{"formula": "monoclinic La2C2O", "sg": "C2/c", "case": "(010) surface plane, 8.6 Å thin film", "xc": "LDA", "remark": "doubtful: it includes the strain energy of another functional's geometry", "surface energy [J/m²]": 0.96}
{"formula": "tetragonal LaCuNiGe2", "sg": "I-4m2", "case": "(100) surface plane, 8.3 Å thin film", "xc": "PBEsol", "surface energy [J/m²]": 1.48}
{"formula": "tetragonal Mg2ZnN2", "sg": "I4/mmm", "case": "(100) surface plane, 4.7 Å thin film", "xc": "HISS", "remark": "doubtful: it includes the strain energy of another functional's geometry", "surface energy [J/m²]": 2.02}
{"formula": "Ba2SiO2S2", "sg": "P21/m", "case": "(010) surface, 15.1 Å film", "xc": "HSE06", "surface energy [J/m²]": 0.45}
{"formula": "orthorhombic InAl4P2As3", "sg": "Imm2", "case": "(100) surface plane, 8.0 Å thin film", "xc": "MACE-MPA-0+D3(BJ) (machine-learned potential)", "surface energy [J/m²]": 0.87}
{"formula": "orthorhombic Zr2CuSi4", "sg": "Cmcm", "case": "(001) surface plane, 9.2 Å thin film", "xc": "LDA", "remark": "doubtful: it includes the strain energy of another functional's geometry", "surface energy [J/m²]": 2.11}
{"formula": "trigonal BaZnOS", "sg": "P3m1", "case": "(11-20) surface plane, 4.0 Å thin film", "xc": "r²SCAN", "surface energy [J/m²]": 0.48}
{"formula": "trigonal Ti3TaNb2Ru6", "sg": "P-3m1", "case": "(10-10) surface plane, 3.8 Å thin film", "xc": "PBEsol", "surface energy [J/m²]": 2.73}
{"formula": "orthorhombic HgS", "sg": "Pmmn", "case": "(100) surface plane, 4.2 Å thin film", "xc": "SCAN+rVV10", "remark": "doubtful: it includes the strain energy of another functional's geometry", "surface energy [J/m²]": 0.22}
{"formula": "orthorhombic VPtB", "sg": "Cmcm", "case": "(001) surface plane, 4.4 Å thin film", "xc": "HSE06", "remark": "doubtful: it includes the strain energy of another functional's geometry", "surface energy [J/m²]": 3.00}
{"formula": "trigonal Ir2Rh", "sg": "P-3m1", "case": "(0001) surface plane, 6.6 Å thin film", "xc": "HSE06", "remark": "doubtful: it includes the strain energy of another functional's geometry", "surface energy [J/m²]": 2.55}
{"formula": "monoclinic CaZnTeO5", "sg": "C2/c", "case": "(110) surface plane, 10.1 Å thin film", "xc": "PBEsol+U", "remark": "doubtful: it includes the strain energy of another functional's geometry", "surface energy [J/m²]": 0.77}
{"formula": "tetragonal CrBr2", "sg": "P42/mnm", "case": "(001) surface plane, 3.7 Å thin film", "xc": "PBEsol+U", "remark": "doubtful: it includes the strain energy of another functional's geometry", "surface energy [J/m²]": 0.24}
{"formula": "CoPS", "sg": "Pca21", "case": "(100) surface, 5.3 Å film", "xc": "HSE06", "remark": "doubtful: it includes the strain energy of another functional's geometry", "surface energy [J/m²]": 1.50}
{"formula": "tetragonal CoPtCu2", "sg": "I-4m2", "case": "(100) surface plane, 7.4 Å thin film", "xc": "MACE-MPA-0 (machine-learned potential)", "surface energy [J/m²]": 1.59}
{"formula": "tetragonal Ti4MoNi", "sg": "P4/mmm", "case": "(110) surface plane, 4.4 Å thin film", "xc": "r²SCAN", "surface energy [J/m²]": 1.95}
{"formula": "Nb2Ru3In", "sg": "P4/mmm", "case": "(110) surface, 6.7 Å film", "xc": "BEEF-vdW", "remark": "doubtful: it includes the strain energy of another functional's geometry", "surface energy [J/m²]": 1.81}
{"formula": "Ta6WC7", "sg": "C2/m", "case": "(001) surface, 13.9 Å film", "xc": "HSE06", "remark": "doubtful: it includes the strain energy of another functional's geometry", "surface energy [J/m²]": 2.40}
{"formula": "orthorhombic Pb3S2Se", "sg": "Immm", "case": "(100) surface plane, 10.5 Å thin film", "xc": "PBEsol", "surface energy [J/m²]": 0.54}
{"formula": "tetragonal SrAg2Bi2", "sg": "P4/nmm", "case": "(100) surface plane, 9.5 Å thin film", "xc": "r²SCAN", "surface energy [J/m²]": 0.55}
{"formula": "orthorhombic YIrGe", "sg": "Pnma", "case": "(010) surface plane, 4.3 Å thin film", "xc": "PET-MAD-S 1.6 (machine-learned potential)", "surface energy [J/m²]": 1.50}
{"formula": "tetragonal Cs2MgCl4", "sg": "I4/mmm", "case": "(100) surface plane, 7.6 Å thin film", "xc": "N12-SX", "remark": "doubtful: it includes the strain energy of another functional's geometry", "surface energy [J/m²]": 0.20}
{"formula": "monoclinic Sn2Si5C", "sg": "Cm", "case": "(010) surface plane, 3.9 Å thin film", "xc": "r²SCAN", "surface energy [J/m²]": 0.90}
{"formula": "tetragonal PbSn4S5", "sg": "I4", "case": "(100) surface plane, 9.1 Å thin film", "xc": "r²SCAN", "surface energy [J/m²]": 0.12}
{"formula": "monoclinic RhPt8Al2", "sg": "C2/m", "case": "(001) surface plane, 17.7 Å thin film", "xc": "TM", "remark": "doubtful: it includes the strain energy of another functional's geometry", "surface energy [J/m²]": 2.30}
{"formula": "orthorhombic SrAu2SnSe4", "sg": "I222", "case": "(010) surface plane, 15.8 Å thin film", "xc": "PBEsol", "surface energy [J/m²]": 0.31}
{"formula": "ZnTe", "sg": "P42/mnm", "case": "(100) surface, 7.4 Å film", "xc": "PET-MAD-S 1.6 (machine-learned potential)", "surface energy [J/m²]": 0.12, "experiment": "ZnTe (F-43m): surface energy = 0.56 J/m² ((110) face, fracture energy, fracture experiments)"}
{"formula": "hexagonal InSnSb", "sg": "P63mc", "case": "(11-20) surface plane, 6.4 Å thin film", "xc": "SOGGA", "remark": "doubtful: it includes the strain energy of another functional's geometry", "surface energy [J/m²]": 0.42}
{"formula": "vacancy-ordered double perovskite K2TiCl6", "case": "(111) surface plane, 16.9 Å thin film", "xc": "HISS", "remark": "doubtful: it includes the strain energy of another functional's geometry", "surface energy [J/m²]": 0.05}
{"formula": "tetragonal HfZr2Zn3", "sg": "P4/mmm", "case": "(110) surface plane, 4.6 Å thin film", "xc": "PBEsol", "surface energy [J/m²]": 1.93}
{"formula": "monoclinic Ti2Cr2C3", "sg": "C2/m", "case": "(001) surface plane, 9.6 Å thin film", "xc": "PBEsol", "surface energy [J/m²]": 2.54}
{"formula": "tetragonal HfNbAg", "sg": "P4/nmm", "case": "(100) surface plane, 5.1 Å thin film", "xc": "HSEsol", "remark": "doubtful: it includes the strain energy of another functional's geometry", "surface energy [J/m²]": 2.13}